Computed values

1. Br adsorbed on clean RuAl(110), coverage 8.0 nm⁻², surface area of 1.00 nm² per cell: r2SCAN+rVV10 (remark: from a provisional projection; r2SCAN+rVV10's magnetism here may be an artefact) ⟨ICOHP⟩ of intact Al–Ru back bonds, before modification, surface Al sites taking up 1 added Br -1.89 eV, mean ICOHP of remaining aluminum–ruthenium back bonds after the modification at surface Al attached to 1 added Br -1.81 eV